When the Si–Si bond-breaking reaction in H2O solution between the OH⁻ anion and the Si(OH)-Si backbond of the H-saturated Si9 single-dimer cluster representing the Si(100) surface (associative pathway, 3 additional explicit waters, etchant concentration 1 mol/L) is calculated with r²SCAN-D4/SMD//B3LYP-D4 (remark: this method missed its lab check), the G$_{rel}$ of the reactant complex (RC) at 25 °C, with the infinitely separated reactants set to zero is -23.1 kJ mol⁻¹, the Gibbs free energy of the first transition state (Si-O bond formation and H transfer) relative to the separated reactants at 25 °C is 33.9 kJ mol⁻¹, the relative Gibbs energy of intermediate 1 (adduct, 25 °C, separated reactants = 0) is 3.1 kJ mol⁻¹, the ΔG(separated reactants → TS2) for Si–Si bond cleavage at 25 °C is 13.6 kJ mol⁻¹, the free energy of intermediate 2, with the bond cleaved and a new group on the centre, relative to the isolated reactants at 25 °C is -13.5 kJ mol⁻¹ and the ΔG(TS3, H transfer) vs. separated reactants at 25 °C is -12.7 kJ mol⁻¹. When the aqueous cleavage of the Si-O bond of Si(CH3)3-OSi(OH)3 (a cluster model of a silylated oxide or low-k film) by HF (3 further explicit waters, etchant at 1 mol/L, associative path) is calculated with PBE0-D3(BJ)/SMD//B3LYP-D4 (remark: this method missed its lab check), the G$_{rel}$ of the reactant complex (RC) at 25 °C, with the infinitely separated reactants set to zero is 17.1 kJ mol⁻¹, the free energy of the adduct intermediate relative to the isolated reactants at 25 °C is 119.3 kJ mol⁻¹ and the G(product complex) − G(separated reactants) at 25 °C is 15.4 kJ mol⁻¹. When the aqueous cleavage of the Si-Si bond of SiH3-SiH3 (a cluster model of silicon) by HF with H3O⁺ (1 M pre-complexed etchant, +3 explicit H2O, direct reaction, no adduct formed) is calculated with LC-ωPBE-D3(BJ)/SMD//B3LYP-D4 (remark: this method missed its lab check), the G$_{rel}$ of the reactant complex (RC) at 25 °C, with the infinitely separated reactants set to zero is 29.0 kJ mol⁻¹, the ΔG(separated reactants → TS, 25 °C) for concerted Si–F formation, Si–Si cleavage and 3 H transfers is 147.2 kJ mol⁻¹ and the G(product complex) − G(separated reactants) at 25 °C is -41.7 kJ mol⁻¹. When H$_3$PO$_4$-assisted hydrolysis of the Si–O bond in the SiO$_2$ cluster model Si(OH)$_3$-OSi(OH)F$_2$ in aqueous solution (associative pathway, 3 additional explicit waters, etchant concentration 1 mol/L) is calculated with LC-ωPBE-D3(BJ)/SMD//B3LYP-D4 (remark: this method missed its lab check), the G$_{rel}$ of the reactant complex (RC) at 25 °C, with the infinitely separated reactants set to zero is -3.8 kJ mol⁻¹, the relative Gibbs energy of intermediate 1 (adduct, 25 °C, separated reactants = 0) is 39.7 kJ mol⁻¹, the ΔG of the second intermediate vs. separated reactants (adduct, 25 °C) is 71.5 kJ mol⁻¹ and the G(product complex) − G(separated reactants) at 25 °C is 13.0 kJ mol⁻¹. When the aqueous oxidation of the Si-Si bond of Si(OH)3-SiH3 (a cluster model of silicon) by HO2⁻ (no further explicit waters, etchant at 1 mol/L, multistep oxidation) is calculated with LC-ωPBE-D3(BJ)/SMD//B3LYP-D4 (remark: this method missed its lab check; with so few waters the separated reactants lie too high, so the etchant seems too reactive), the G$_{rel}$ of the reactant complex (RC) at 25 °C, with the infinitely separated reactants set to zero is -28.1 kJ mol⁻¹, the Gibbs free energy of the first transition state (Si-O bond formation and H transfer) relative to the separated reactants at 25 °C is 7.0 kJ mol⁻¹, the free energy of the adduct intermediate relative to the isolated reactants at 25 °C is -24.1 kJ mol⁻¹, the G$_{rel}$ of TS2 (Si–O formation + Si–Si scission + O–O scission + H transfer, 25 °C, zero at isolated reactants) is 16.2 kJ mol⁻¹ and the G(product complex) − G(separated reactants) at 25 °C is -561.7 kJ mol⁻¹. When the aqueous cleavage of the Si-O bond of Si(OH)3-OSiF3 (a cluster model of SiO2) by HF2⁻ (3 further explicit waters, etchant at 1 mol/L, associative path) is calculated with PBE0-D3(BJ)/SMD//B3LYP-D4 (remark: this method missed its lab check), the G$_{rel}$ of the reactant complex (RC) at 25 °C, with the infinitely separated reactants set to zero is -2.1 kJ mol⁻¹, the activation free energy from the separated reactants to the first transition state (Si–F bond formation) at 25 °C is 31.3 kJ mol⁻¹, the free energy of the adduct intermediate relative to the isolated reactants at 25 °C is 8.3 kJ mol⁻¹, the relative Gibbs energy of TS2 (Si-O cleavage and H transfer, 25 °C, separated reactants = 0) is 31.3 kJ mol⁻¹ and the G(product complex) − G(separated reactants) at 25 °C is -1.8 kJ mol⁻¹. We ran r²SCAN-D4/SMD//B3LYP-D4 on the aqueous cleavage of the Si-Si bond of SiH2(OH)-SiH2OH (a cluster model of silicon) by HF (3 further explicit waters, etchant at 1 mol/L, associative path) (remark: this method missed its lab check) and found that its G$_{rel}$ of the reactant complex (RC) at 25 °C, with the infinitely separated reactants set to zero is 6.1 kJ mol⁻¹, its activation free energy from the separated reactants to the first transition state (Si–F bond formation) at 25 °C is 44.8 kJ mol⁻¹, its relative Gibbs energy of intermediate 1 (adduct, 25 °C, separated reactants = 0) is 38.7 kJ mol⁻¹, its ΔG(separated reactants → TS2) for Si–Si bond cleavage at 25 °C is 74.7 kJ mol⁻¹, its free energy of intermediate 2, with the bond cleaved and a new group on the centre, relative to the isolated reactants at 25 °C is 54.5 kJ mol⁻¹ and its G(TS3, 4 H transfers) − ΣG(isolated reactants) at 25 °C is 55.1 kJ mol⁻¹. We ran LC-ωPBE-D3(BJ)/SMD//B3LYP-D4 on H$_3$PO$_4$-assisted hydrolysis of the Si–O bond in the SiO$_2$ cluster model Si(OSiH$_3$)F$_2$-OSiH$_3$ in aqueous solution (associative pathway, 3 additional explicit waters, etchant concentration 1 mol/L) (remark: this method missed its lab check) and found that its G$_{rel}$ of the reactant complex (RC) at 25 °C, with the infinitely separated reactants set to zero is 19.2 kJ mol⁻¹, its activation free energy from the separated reactants to the first transition state (Si–O bond formation) at 25 °C is 48.4 kJ mol⁻¹, its relative Gibbs energy of intermediate 1 (adduct, 25 °C, separated reactants = 0) is 42.4 kJ mol⁻¹, its ΔG of the second intermediate vs. separated reactants (adduct, 25 °C) is 44.4 kJ mol⁻¹, its free energy of adduct intermediate IM3 with respect to the isolated reactants at 25 °C is 52.7 kJ mol⁻¹ and its G(product complex) − G(separated reactants) at 25 °C is 35.7 kJ mol⁻¹.